Calculated properties

| formula | space group | system | functional | result |
|---|---|---|---|---|
| HfTi5C3N3 | #6 | [001]–[010] shear strain: +3% | r2SCAN meta-GGA | density of states within about 0.4 eV of the Fermi level 0.306 states/eV per atom |
| ordered W0.25Mo0.75N | #44 | uniaxial strain ε = -3.6% along [001] | DFT-LDA | density of states within about 0.2 eV of the Fermi level 0.508 states/eV per atom; uniaxial stress, positive in tension -22.28 GPa |